Computed values

compound & symmetry & case & method & remark & result & observed \\
\hline
tetragonal hafnium dioxide & - & +0.8% [110] uniaxial strain & HSE06 & doubtful & hole mass (harmonic mean over directions) 1.557 m_e & - \\
Mg2Pd2Ga & Immm & - & PBEsol+SOC & - & density of states within about 0.2 eV of the Fermi level 0.362 states/eV per atom & - \\
Co4ZnIn3 & P4/mmm & - & r²SCAN & - & volume 14 Å³ per atom & - \\
RuBi2 & Fm-3m & - & PBEsol & - & volume 24 Å³ per atom & - \\
La2PdPtGe2N2 & P-4m2 & - & r²SCAN & - & volume 18 Å³ per atom & - \\
MgInN & P4/nmm & - & LDA & - & density of states within about 0.2 eV of the Fermi level 0.583 states/eV per atom & - \\
ordered GeSe0.75Te0.25 & Pm & +0.8% [010] uniaxial strain & r2SCAN+rVV10 & - & mean electron mass 0.27 electron masses & - \\
CuAg3Au3In5 & P3m1 & - & PBEsol & - & volume 21 Å³ per atom & - \\
lead titanium oxide & R3m & cell parameters taken from PbHfO3 & HSE06 & - & median energy of the optical transitions 7.018 eV & - \\
InAl2B2As5 & P1 & P1 order with 50% unlike pairs & MACE-MPA-0 (machine-learned potential) & - & energy relative to the Cm order with 37% unlike pairs 2.544 meV/atom & - \\
AuCuZn2 & Pmmn & (001) in-plane biaxial strain of -1.6% & HSEsol & - & density of states within about 0.2 eV of the Fermi level 0.207 states/eV per atom & - \\
Hf3NbO8 & P-4m2 & (001) in-plane biaxial strain of -1.5% & MS2 & - & energy relative to the unstrained cell 10.20 meV/atom; mean in-plane stress, positive in tension -9.679 GPa & - \\
MgFePd6 & P4/mmm & - & EAM (force field) & - & lowest optical phonon at the zone centre (negative if imaginary) 92.71 cm⁻¹ & - \\
Ir3GaGe2 & P6/mmm & - & MACE-MPA-0 (machine-learned potential) & without LO-TO splitting & top optical phonon 237 cm⁻¹ & - \\
SrGa2PtO6 & R-3 & - & PBEsol & - & elastic constant C13 51.85 GPa; elastic constant C33 153.3 GPa; elastic constant C44 29.66 GPa; median energy of the optical transitions 6.923 eV; Poisson's ratio (Hill average) 0.294; longitudinal speed of sound in a polycrystal 5.390 km/s & - \\
Ag2CdSiS2Se2 & C2 & +0.8% [010] uniaxial strain & r²SCAN & - & volume 24 Å³ per atom & - \\
PtAuAg2 & R-3m & -2.4% [0001] uniaxial strain & EAM (force field) & - & energy relative to the unstrained cell 4.062 meV/atom; uniaxial stress, positive in tension -3.480 GPa & - \\
CsPbBr3 & P4/mbm & -1% uniaxial strain along [001] & r²SCAN & - & theoretical smallest direct gap 2.231 eV & - \\
LaAu4Ga3 & P4/mmm & - & HISS & - & lowest optical phonon at the zone centre (negative if imaginary) 32.23 cm⁻¹ & - \\
Ag4SiGeS6 & Cm & under 8 GPa pressure & PBEsol+D3(BJ) & doubtful & mean electron mass 0.30 electron masses & - \\
Sr3AsClBr2 & P4/mmm & (001) in-plane biaxial strain of +0.5% & r²SCAN & - & volume 34 Å³ per atom & - \\
Fe12NiPd3 & Pm-3m & - & LDA & - & density of states within about 0.4 eV of the Fermi level 1.066 states/eV per atom; spin polarisation near the Fermi level -63.38 %; largest spin moment on one atom 2.809 μB & - \\
Mg5Zn & Amm2 & (100) in-plane biaxial strain of +3%, no out-of-plane cell relaxation & PET-OMAD-S (machine-learned potential) & - & energy relative to the unstrained cell 9.939 meV/atom; mean in-plane stress, positive in tension 2.387 GPa & - \\
Ti2InTe4 & P2/m & - & HSE06 & - & energy of formation -0.7 eV per atom & - \\
MgZrPd2 & P4/mmm & - & HSE06 & - & lowest optical phonon at the zone centre (negative if imaginary) 89.95 cm⁻¹ & - \\
molybdenum digermanide & P6222 & - & OFR2 & - & theoretical band gap 0.0 eV & MoGe2 (phase not stated): band gap = 0 eV (metallic, no gap) \\
FePd5 & R32 & - & EAM (force field) & - & elastic constant C44 39.95 GPa; Poisson's ratio (Hill average) 0.375; longitudinal speed of sound in a polycrystal 4.825 km/s; transverse speed of sound in a polycrystal 2.155 km/s; elastic Debye temperature 298.1 K & - \\
VZrPt2S8 & P3m1 & under 1.5 GPa pressure & r2SCAN+D3(BJ) & - & density of states within about 0.4 eV of the Fermi level 0.270 states/eV per atom; spin polarisation near the Fermi level 67.22 %; largest spin moment on one atom 1.405 μB & - \\
SrSnTeO6 & P312 & - & r²SCAN & - & mean electron mass 0.43 electron masses & - \\
WCo2Ni & I4/mmm & under 5 GPa pressure & vdW-DF2 & - & density of states within about 0.4 eV of the Fermi level 0.995 states/eV per atom; largest spin moment on one atom 0.486 μB & - \\
MgZrFeGe2 & C2/m & - & MACE-MPA-0 (machine-learned potential) & - & volume 17 Å³ per atom & - \\
Ti3TaC3 & Cmcm & - & HSE06 & - & density of states within about 0.4 eV of the Fermi level 0.278 states/eV per atom & - \\